Simulation summary

According to transition-state theory on rev-vdW-DF2//r²SCAN+rVV10, the reaction Hf(NMe2)4 → C8H23HfN4* + H* (by C-H scission; Hf(NMe2)4 = tetrakis(dimethylamido)hafnium) at a full inhibitor layer of imidazole (bound by imidazole → C3H3N2* + ½ H2; 6.1 per nm²), less one molecule per cell, on bare W(110) (1.48 nm² cell, gas at 10 Pa) (remark: not checked against measurements; a product has no bond to the surface, and might desorb; assumes that the H is carried off; the inhibitors move aside, over an unknown barrier; with estimated vibrations) has a log10 of the net rate per site in s⁻¹, ignoring competing reactions (150 °C) of -16.8, a log10 of the net rate per site in s⁻¹, ignoring competing reactions (250 °C) of -14.9 and a log10 of the net rate per site in s⁻¹, ignoring competing reactions (350 °C) of -13.6.

At the transition-state theory on ωB97M-V//r²SCAN+rVV10 level, the reaction [C4H9S]* + HfCl4 → Cl* + [C4H9S]HfCl3 at a full inhibitor layer of butanethiol (bound by BuSH + NH2* → C4H9S* + NH3; 3.4 per nm²) on Si(100)-(2×1), with one NH2 and one H on each dimer, and every NH2 on the same side of the row (1.18 nm² cell, gas at 10 Pa) (remark: not checked against measurements; the separated products may be too high; with estimated vibrations) shows a Arrhenius activation energy of desorption of the gaseous product (250 °C) of 1.09 eV and a log10 of the rate constant of desorption of the gaseous product in s⁻¹ (250 °C) of 8.9.

At the transition-state theory on optB88-vdW//r²SCAN+rVV10 level, the reaction W(CO)6 → W(CO)5* + CO* at a full inhibitor layer of aniline (bound by aniline → C6H6N* + ½ H2; 4.5 per nm²) on clean TiN(100) surface (1.78 nm² cell, gas at 10 Pa) (remark: not checked against measurements; an unconfirmed saddle; with estimated vibrations) shows a log10 of the reverse rate constant in s⁻¹ (250 °C) of 2.8.

At the transition-state theory on optB88-vdW//r²SCAN+rVV10 level, the reaction Ru(CO)3(tmm·H)* + H2 → RuH(CO)3(tmm·H)* + H* (with that H on an atom that held the fragment) on amorphous MoO3 with 4.1 OH per nm² (a model of molybdenum's native oxide), carrying the product of O-H* + Ru(tmm)(CO)3 → O-Ru(CO)3(tmm·H)* (1.46 nm² cell, gas at 10 Pa) (remark: not checked against measurements; a lower path may exist; one patch of a glass that a learned potential made; the path was followed in a higher electronic state; with estimated vibrations) shows a log10 of the rate constant of the reaction from the adsorbed state in s⁻¹ (250 °C) of -7.9.

According to rev-vdW-DF2//r²SCAN+rVV10, tricarbonyl(trimethylenemethane)ruthenium adsorbed on a full inhibitor layer of 1-octanethiol (bound by OctSH → C8H17S* + ½ H2; 5.7 per nm²) on clean Ru(0001) (1.57 nm² cell) (remark: not checked against measurements) has a molecular adsorption energy (negative if bound) of -0.26 eV.

According to transition-state theory on rev-vdW-DF2//r²SCAN+rVV10, the reaction Mo(CO)6 → Mo(CO)5* + CO on θ-TaN(0001) with 1 ML NH on the next-layer N sites (0.89 nm² cell, gas at 10 Pa) (remark: this method missed its lab check on sticking probabilities; a product has no bond to the surface, and might desorb; a structure isn't fully relaxed; its electronic state is in doubt) has a log10 of the reverse rate constant in s⁻¹ (250 °C) of 8.5.

According to optB88-vdW//r²SCAN+rVV10, the reaction SiH(NMe2)3 → Si(NMe2)3* + H* (SiH(NMe2)3 = tris(dimethylamino)silane) at a full inhibitor layer of butanethiol (bound by BuSH → C4H9S* + ½ H2; 6.1 per nm²), less one molecule per cell, on clean Cu(111) (1.48 nm² cell) (remark: not checked against measurements; a surface atom is drawn up, over an unknown barrier; from a constrained structure, not a true saddle) has a transition-state energy (relative to the separated reactants) of 2.45 eV, an activation barrier (from the adsorbed state) of 3.17 eV and a shift of the transition-state energy by the inhibitor (inhibited less uninhibited surface, each at its best site) of 3.08 eV.

At the transition-state theory on rev-vdW-DF2//r²SCAN+rVV10 level, the reaction O-H* + HfCpCl3 → O-HfCl3* + CpH (HfCpCl3 = trichloro(cyclopentadienyl)hafnium) at a full inhibitor layer of butanethiol (bound by BuSH + OH* → C4H9S* + H2O; 3.3 per nm²), less one molecule per cell, on amorphous HfO2 with 6.7 OH per nm² (1.19 nm² cell, gas at 10 Pa) (remark: not checked against measurements; one patch of a glass that a learned potential made; with estimated vibrations) shows a log10 of the net rate per site in s⁻¹, ignoring competing reactions (150 °C) of -4.1, a log10 of the net rate per site in s⁻¹, ignoring competing reactions (250 °C) of -2.6 and a log10 of the net rate per site in s⁻¹, ignoring competing reactions (350 °C) of -2.5.

According to r²SCAN+rVV10, the reaction Ru(cymene)(chd·H)* + H2 → RuH(cymene)(chd·H)* + H* (with that H on an atom that held the fragment) on amorphous Si3N4 with 4.3 NH2 and 4.3 NH per nm², carrying the product of N-H* + Ru(cymene)(chd) → N-Ru(cymene)(chd·H)* (1.16 nm² cell) (remark: not checked against measurements; its edge-sharing tetrahedra may be unusually reactive; one patch of a glass that a learned potential made; the reference surface relaxed to a lower form; the slab has a lower form; the surface rearranged as it relaxed) has a reaction energy (from the separated reactants to the adsorbed products) of 0.13 eV.

According to ωB97M-V//r²SCAN+rVV10, the reaction C10H23Si* + H2 → C10H24Si + H* at a full inhibitor layer of (dimethylamino)dimethyl(octyl)silane (bound by SiMe2(nOct)(NMe2) + H* → SiC10H23* + C2H7N; 2.8 per nm²) on a-SiO$_2$ slab with 4.1 surface OH per nm² (1.45 nm² cell) (remark: r2SCAN+rVV10 missed its lab check on layers' densities and losses; crowded by its periodic images; one patch of a glass that a learned potential made; the reference surface relaxed to a lower form; the slab has a lower form) has an activation barrier (from the adsorbed state) of 2.62 eV and a transition-state energy (relative to the separated reactants) of 2.52 eV.

According to RPBE//r²SCAN+rVV10, the reaction C5H15N2Si* → CH3* + C4H12N2Si* at a full inhibitor layer of tris(dimethylamino)(methyl)silane (bound by SiMe(NMe2)3 → SiC5H15N2* + C2H6N*; 1.3 per nm²) on clean Mo(110) (1.54 nm² cell) (remark: r2SCAN+rVV10 missed its lab check on layers' densities and losses; the products may lie far above their lowest places) has a reaction energy (to the adsorbed products) of 0.11 eV.

According to transition-state theory on optB88-vdW//r²SCAN+rVV10, the reaction O-H* + MoO2Cl2 → O-MoO2Cl* + HCl at a full inhibitor layer of 3-hexyne (bound by hexyne + H* → C6H11*; 2.7 per nm²), less one molecule per cell, on W native oxide, modeled as a-WO$_3$ with 4.1 OH/nm² (1.46 nm² cell, gas at 10 Pa) (remark: not checked against measurements; one patch of a glass that a learned potential made; the top may be a constrained point on the way into the layer; with estimated vibrations) has a log10 of the net rate per site in s⁻¹, ignoring competing reactions (250 °C) of 1.4, a log10 of the net rate per site in s⁻¹, ignoring competing reactions (400 °C) of 1.0 and a log10 of the net rate per site in s⁻¹, ignoring competing reactions (550 °C) of 0.7.

According to transition-state theory on rev-vdW-DF2//r²SCAN+rVV10, H2 adsorbed on hydroxylated monoclinic ZrO2(-111), with 4.5 bridging OH per nm², carrying the product of O-H* + Ru(PhEt)(Et-chd) → O-Ru(PhEt)(Et-chd·H)* (1.33 nm² cell) (remark: not checked against measurements) has a Arrhenius activation energy of molecular desorption (250 °C) of 0.10 eV, a log10 of the rate constant of molecular desorption in s⁻¹ (150 °C) of 12.7, a log10 of the rate constant of molecular desorption in s⁻¹ (250 °C) of 12.9, a log10 of the rate constant of molecular desorption in s⁻¹ (350 °C) of 13.1 and a log10 of the rate constant of molecular desorption in s⁻¹ (450 °C) of 13.2.

At the r²SCAN+rVV10 level, the reaction O-H* + Ru(dmbd)(CO)3 → O-Ru(CO)3(dmbd·H)* (Ru(dmbd)(CO)3 = tricarbonyl(2,3-dimethylbutadiene)ruthenium) on NH$_2$/OH/NH-terminated amorphous Si$_2$N$_2$O (1.7, 3.4 and 3.4 groups/nm², respectively) (1.18 nm² cell) (remark: this method missed its lab check on barriers; its edge-sharing tetrahedra may be unusually reactive; one patch of a glass that a learned potential made; the slab has a lower form) shows an activation barrier (from the adsorbed state) of 2.21 eV and a transition-state energy (relative to the separated reactants) of 1.37 eV.

At the r²SCAN+rVV10 level, the reaction [C4H9S]* + HfCl4 → Cl* + [C4H9S]HfCl3 at a full inhibitor layer of butanethiol (bound by BuSH → C4H9S* + H*; 3.6 per nm²) on clean CoSi$_2$(111) whose top three atomic planes are Si, Co and Si, in that order (1.10 nm² cell) (remark: not checked against measurements) shows a reaction energy (from the separated reactants to the separated products) of 0.90 eV.

At the r²SCAN+rVV10 level, the reaction Co(CO)3(NO) → Co(CO)3* + NO* on bare Co(0001) (0.84 nm² cell) shows a Bader charge of the reacting N atom at the transition state of -0.33 e.

According to transition-state theory on optB88-vdW//r²SCAN+rVV10, MoCl5 adsorbed on a full inhibitor layer of aniline (bound by aniline + OH* → C6H6N* + H2O; 3.3 per nm²) on hydroxylated hexagonal La2O3(0001), with 10.0 OH per nm² (1.20 nm² cell, gas at 10 Pa) (remark: not checked against measurements; the adsorbed precursor is ionized, so this holds only at about one per cell; the slab has a lower form; the surface has many forms, and lower ones may exist; with estimated vibrations) has a log10 of the equilibrium fractional coverage by the intact molecule, ignoring reactions (400 °C) of -5.4.

According to transition-state theory on optB88-vdW//r²SCAN+rVV10, the reaction O-H* + Ru(acac)3 → O-Ru(acac)2* + Hacac (Ru(acac)3 = tris(acetylacetonato)ruthenium) on non-crystalline RuO$_2$ skin on Ru(0001) carrying 3.8 OH groups per nm² (native oxide of ruthenium, modelled) (1.57 nm² cell, gas at 10 Pa) (remark: not checked against measurements; its electronic state is in doubt; one patch of a glass that a learned potential made) has a Arrhenius activation energy of desorption of the gaseous product (250 °C) of 1.35 eV and a log10 of the rate constant of desorption of the gaseous product in s⁻¹ (250 °C) of 5.7.

At the transition-state theory on r²SCAN+rVV10 level, the reaction [C4H7O]* + Hf(NMe2)4 → NMe2* + [C4H7O]Hf(NMe2)3* (Hf(NMe2)4 = tetrakis(dimethylamido)hafnium) at a full inhibitor layer of butanal (bound by butanal → C4H7O* + ½ H2; 5.4 per nm²) on clean Pt(111) (1.67 nm² cell, gas at 10 Pa) (remark: not checked against measurements; a structure isn't fully relaxed; from a constrained structure, not a true saddle; the reference layer relaxed to a lower form; with estimated vibrations) shows a log10 of the prefactor of the reaction from the adsorbed state in s⁻¹ (250 °C) of 9.2 and a log10 of the rate constant of the reaction from the adsorbed state in s⁻¹ (250 °C) of -18.5.

At the r²SCAN+rVV10 level, the reaction Ru(dmbd)(CO)3 → Ru(dmbd)(CO)2* + CO (Ru(dmbd)(CO)3 = tricarbonyl(2,3-dimethylbutadiene)ruthenium) on non-crystalline Al$_2$O$_3$ with an areal fluorine density of 7.2 atoms nm⁻² (1.11 nm² cell) (remark: one patch of a glass that a learned potential made; the slab has a lower form) shows a Bader charge of the reacting F atom at the transition state of -0.89 e, a Bader charge of the reacting Ru atom at the transition state of 0.91 e and a Bader charge of the reacting C atom at the transition state of 1.19 e.